Within ωB97M-V//r2SCAN+rVV10 with a CCSD(T) cluster correction, the reaction SiCl2(g) + H* → SiHCl2* (insertion in a surface bond) at a surface Si atom that is rebonded to a step on Si(001)-(2×1):H with rebonded SB steps (surface cell area 4.73 nm²) (remark: not checked against measurements) is found to have an activation energy with respect to the adsorbed reactant of 0.81 eV, an E_TS relative to separated reactants of 0.22 eV, an E_a,rev of 2.21 eV and an overall energy barrier (largest rise from any state to a later one) of 0.81 eV.